Compound, Case, Theory, Remark, Result
aqueous cleavage of the Ge-Ge bond of Ge(OGeH3)(GeH3)2-GeH3 (a cluster model of germanium under its native oxide) by F⁻, "reactants plus 3 explicit H2O, etchant conc. 1 M, direct non-adduct route", ωB97M-V/C-PCM//B3LYP-D4, this method missed its lab check; the change with temperature is unreliable; ωB97M-V's barriers for Ge and SiGe are far above those from measured etch rates, log10 of the per-bond transition state theory rate in s⁻¹ at 80 °C in 1 M etchant -7.2
oxidative attack of H2O2 on the In–As bond of the In(OH)2(H2O)–AsH2 cluster model of InAs in water, "3 additional explicit water molecules, 1 M etchant, stepwise oxidation", r2SCAN-D4/SMD//B3LYP-D4, "this method missed its lab check; the metal has fewer neighbors than in many solids, so may react far more easily than its film; the metal may hold too few waters; ωB97M-V's barriers on metals are below measured ones", log10 of the per-bond transition state theory rate in s⁻¹ at 25 °C in 1 M etchant 0.5
breaking of the germanium-hydrogen bond in Ge(GeH3)(SiH3)2-H (a molecular model of SiGe) by the F⁻ ion in water, "reactants plus 3 explicit H2O, etchant conc. 1 M, direct non-adduct route", PBE0-D3(BJ)/SMD//B3LYP-D4, this method missed its lab check; the change with temperature is unreliable; ωB97M-V's barriers for Ge and SiGe are far above those from measured etch rates, log10 of the per-bond transition state theory rate in s⁻¹ at 80 °C in 1 M etchant -15.4
HF2⁻ attack on cluster-modeled low-k organosilicate (Si(CH3)F2-OSiH3) in water with Si-O bond rupture, "associative pathway, 3 additional explicit waters, etchant concentration 1 mol/L", r2SCAN-D4/SMD//B3LYP-D4, this method missed its lab check; the change with temperature is unreliable; the vibrations don't confirm a saddle, log10 of the per-bond transition state theory rate in s⁻¹ at 80 °C in 1 M etchant 4.6
Si-O cleavage by aqueous HF/H3PO4 in a Si(OSiH3)2(OH)-OH cluster representing SiO2, associative route in 1 M pre-associated etchant with 3 extra explicit solvent waters, r2SCAN-D4/SMD//B3LYP-D4, this method missed its lab check; the change with temperature is unreliable, log10 of the per-bond transition state theory rate in s⁻¹ at 80 °C with 1 M preformed etchant complex 3.6; log10 of the per-bond transition state theory rate in s⁻¹ at 160 °C with 1 M preformed etchant complex 3.1
the aqueous cleavage of the Hf-O bond of Hf(OH)3-OHf(OH)3 (a cluster model of HfO2) by HF with H3O⁺, "3 further explicit waters, etchant at 1 mol/L, its parts already together, a path on which the metal first binds the new group", PBE0-D3(BJ)/SMD//B3LYP-D4, "this method missed its lab check; the change with temperature is unreliable; the metal has fewer neighbors than in many solids, so may react far more easily than its film; the metal may hold too few waters; ωB97M-V's barriers on metals are below measured ones; forms with a further bridge, which can be much lower, were left out", log10 of the per-bond transition state theory rate in s⁻¹ at 80 °C with 1 M preformed etchant complex 4.5
OH⁻-induced rupture of the Si–Si bond in the model SiGe cluster SiF3-Si(SiH3)2GeH3 in water, "associative pathway, 3 additional explicit waters, etchant concentration 1 mol/L", ωB97M-V/C-PCM//B3LYP-D4, this method missed its lab check; the change with temperature is unreliable, log10 of the per-bond transition state theory rate in s⁻¹ at 80 °C in 1 M etchant 4.5
"splitting of the germanium–oxygen bond of Ge(OH)3-OSiH3, a cluster mimicking the oxide formed from SiGe, by a water molecule in aqueous solution", "no additional explicit waters, 1 M etchant, direct pathway without adduct formation", ωB97M-V/C-PCM//B3LYP-D4, this method missed its lab check; the change with temperature is unreliable, lg(k/s⁻¹) per bond from Eyring theory in pure H2O at 80 °C -3.3; lg(k/s⁻¹) per bond from Eyring theory in pure H2O at 160 °C -1.3
the aqueous cleavage of the Si-H bond of SiF3-H by HF2⁻ with NH4⁺, "3 further explicit waters, etchant at 1 mol/L, its parts already together, associative path", PBE0-D3(BJ)/SMD//B3LYP-D4, "this method missed its lab check; the change with temperature is unreliable; rough, as its top isn't a saddle", log10 of the per-bond transition state theory rate in s⁻¹ at 80 °C with 1 M preformed etchant complex 6.6
"aqueous cleavage of the Sn-O bond of Sn(OH)3-OZn(OH)(H2O)2 (a cluster model of an oxide of In, Ga, Zn or Sn, such as IGZO or ITO) by H2O2 (keeping its O-O bond)", "3 additional explicit water molecules, 1 M etchant, pathway in which the metal first binds the incoming group", ωB97M-V/C-PCM//B3LYP-D4, "this method missed its lab check; the change with temperature is unreliable; the metal has fewer neighbors than in many solids, so may react far more easily than its film; the metal may hold too few waters; ωB97M-V's barriers on metals are below measured ones; forms with a further bridge, which can be much lower, were left out", log10 of the per-bond transition state theory rate in s⁻¹ at 80 °C in 1 M etchant 5.6
the aqueous cleavage of the Si-H bond of SiF3-H by water (helped by H3PO4), "3 further explicit waters, etchant at 1 mol/L, associative path", LC-ωPBE-D3(BJ)/SMD//B3LYP-D4, this method missed its lab check; the change with temperature is unreliable, log10 of the per-bond transition state theory rate in s⁻¹ at 80 °C in 1 M etchant 1.3; log10 of the per-bond transition state theory rate in s⁻¹ at 160 °C in 1 M etchant 1.8
"Si–Si bond-breaking reaction of HF2⁻ with SiH3-SiH3, a cluster model for silicon, in water", "etchant 1 mol dm⁻³, 1 additional explicit solvent water, associative mechanism", PBE0-D3(BJ)/SMD//B3LYP-D4, this method missed its lab check; the change with temperature is unreliable; with so few waters the barrier may be far off, log10 of the per-bond transition state theory rate in s⁻¹ at 80 °C in 1 M etchant -3.0